Computed values

atomic H adsorbed on Ir(111) precovered with 5.0 CH3C per nm² (1.61 nm² cell) was studied in rev-vdW-DF2 (remark: this method missed its lab check on clean surfaces), where its E_form (ref. H2(g)) equals -0.45 eV.